r²SCAN's bands fitted to HSE06's (with spin-orbit coupling) run on Al2CS [I-42d, #122] finished: band gap of the bands used, in HSE06 with spin-orbit coupling = 2.50 eV
r²SCAN's bands fitted to HSE06's (with spin-orbit coupling) run on CuTaS3 (copper tantalum sulfide) [Pnma, #62] finished: band gap of the bands used, in HSE06 with spin-orbit coupling = 1.12 eV
r²SCAN's bands fitted to HSE06's (with spin-orbit coupling) run on Cu2TeSe3 [Cc] finished: band gap of the bands used, in HSE06 with spin-orbit coupling = 1.26 eV
r²SCAN's bands fitted to HSE06's (with spin-orbit coupling) run on ZnWO4 [P2/c] finished: band gap of the bands used, in HSE06 with spin-orbit coupling = 4.40 eV
r²SCAN's bands fitted to HSE06's (with spin-orbit coupling) run on AgMg2GaS4 (silver magnesium gallium sulfide) [I-42m, #121] finished: band gap of the bands used, in HSE06 with spin-orbit coupling = 3.26 eV
r²SCAN's bands fitted to HSE06's (with spin-orbit coupling) run on Hg2WO4 (mercury tungsten oxide) [C2/c, #15], temperature: 900, bands: hse06, carriers: holes, doping: 19 finished: band gap of the bands used, in HSE06 with spin-orbit coupling = 2.76 eV
r²SCAN's bands fitted to HSE06's (with spin-orbit coupling) run on BiZrO4 [P-1] finished: band gap of the bands used, in HSE06 with spin-orbit coupling = 2.26 eV
r²SCAN's bands fitted to HSE06's (with spin-orbit coupling) run on K3SbSe3 [P213, #198] finished: band gap of the bands used, in HSE06 with spin-orbit coupling = 3.00 eV
r²SCAN's bands fitted to HSE06's (with spin-orbit coupling) run on SrLaO2Br [Cmcm] finished: band gap of the bands used, in HSE06 with spin-orbit coupling = 4.26 eV
r²SCAN's bands fitted to HSE06's (with spin-orbit coupling) run on HgCd3Se4 [P-43m] finished: band gap of the bands used, in HSE06 with spin-orbit coupling = 0.94 eV
r²SCAN's bands fitted to HSE06's (with spin-orbit coupling) run on Al2MgSiN4 [Pmn21, #31], temperature: 900, bands: hse06, carriers: holes, doping: 19 finished: band gap of the bands used, in HSE06 with spin-orbit coupling = 5.69 eV
r²SCAN's bands fitted to HSE06's (with spin-orbit coupling) run on Ga2Na2GeS6 [Fdd2, #43] finished: band gap of the bands used, in HSE06 with spin-orbit coupling = 3.85 eV
r²SCAN's bands fitted to HSE06's (with spin-orbit coupling) run on Mg4Te3Se [P-43m], temperature: 300, bands: hse06, carriers: electrons, doping: 19 finished: band gap of the bands used, in HSE06 with spin-orbit coupling = 2.74 eV
r²SCAN's bands fitted to HSE06's (with spin-orbit coupling) run on Cu2GaAlS4 [I-4] finished: band gap of the bands used, in HSE06 with spin-orbit coupling = 2.65 eV
r²SCAN's bands fitted to HSE06's (with spin-orbit coupling) run on Bi3InS6 (bismuth indium sulfide) [R3m, #160] finished: band gap of the bands used, in HSE06 with spin-orbit coupling = 0.61 eV
r²SCAN's bands fitted to HSE06's (with spin-orbit coupling) run on Ca2P2Se6 [P21/c, #14], temperature: 300, bands: hse06, carriers: electrons, doping: 19 finished: band gap of the bands used, in HSE06 with spin-orbit coupling = 3.16 eV
r²SCAN's bands fitted to HSE06's (with spin-orbit coupling) run on LaInO3 [P63cm] finished: band gap of the bands used, in HSE06 with spin-orbit coupling = 3.62 eV
r²SCAN's bands fitted to HSE06's (with spin-orbit coupling) run on 2H-BaNiO3 [P63/mmc] finished: band gap of the bands used, in HSE06 with spin-orbit coupling = 3.20 eV
r²SCAN's bands fitted to HSE06's (with spin-orbit coupling) run on ZnCd2Te2Se [Cmc21, #36] finished: band gap of the bands used, in HSE06 with spin-orbit coupling = 1.52 eV
r²SCAN's bands fitted to HSE06's (with spin-orbit coupling) run on MgCu2SiSe2S2 [Pmn21, #31], temperature: 600, bands: hse06, carriers: holes, doping: 19 finished: band gap of the bands used, in HSE06 with spin-orbit coupling = 2.41 eV
r²SCAN's bands fitted to HSE06's (with spin-orbit coupling) run on cubic Hf3N4 finished: band gap of the bands used, in HSE06 with spin-orbit coupling = 1.83 eV
r²SCAN's bands fitted to HSE06's (with spin-orbit coupling) run on Bi2SeS2 [R-3m, #166] finished: band gap of the bands used, in HSE06 with spin-orbit coupling = 0.46 eV
r²SCAN's bands fitted to HSE06's (with spin-orbit coupling) run on Al2Ge2O7 [C2/c, #15] finished: band gap of the bands used, in HSE06 with spin-orbit coupling = 5.62 eV
r²SCAN's bands fitted to HSE06's (with spin-orbit coupling) run on BiCd2O6As [Cmc21, #36] finished: band gap of the bands used, in HSE06 with spin-orbit coupling = 3.65 eV
r²SCAN's bands fitted to HSE06's (with spin-orbit coupling) run on Li5BiS4 (lithium bismuth sulfide) [P2/m, #10], temperature: 900, bands: hse06, carriers: electrons, doping: 19 finished: band gap of the bands used, in HSE06 with spin-orbit coupling = 2.22 eV
r²SCAN's bands fitted to HSE06's (with spin-orbit coupling) run on MgAg2GeTe4 [I-4, #82], temperature: 900, bands: hse06, carriers: electrons, doping: 19 finished: band gap of the bands used, in HSE06 with spin-orbit coupling = 0.90 eV
r²SCAN's bands fitted to HSE06's (with spin-orbit coupling) run on perovskite BiSrO3 finished: band gap of the bands used, in HSE06 with spin-orbit coupling = 1.23 eV
r²SCAN's bands fitted to HSE06's (with spin-orbit coupling) run on BeGeP2 [I-42d] finished: band gap of the bands used, in HSE06 with spin-orbit coupling = 1.57 eV
r²SCAN's bands fitted to HSE06's (with spin-orbit coupling) run on K2PbIn2O6 [C2/m] finished: band gap of the bands used, in HSE06 with spin-orbit coupling = 3.11 eV
r²SCAN's bands fitted to HSE06's (with spin-orbit coupling) run on ordered Mg0.75Zn0.25O [Pm-3m, #221] finished: band gap of the bands used, in HSE06 with spin-orbit coupling = 4.20 eV
r²SCAN's bands fitted to HSE06's (with spin-orbit coupling) run on ordered ZnTe0.5S0.5 [Cm, #8] finished: band gap of the bands used, in HSE06 with spin-orbit coupling = 2.01 eV
r²SCAN's bands fitted to HSE06's (with spin-orbit coupling) run on TlGaO2 (thallium gallium oxide) [Ima2, #46] finished: band gap of the bands used, in HSE06 with spin-orbit coupling = 3.04 eV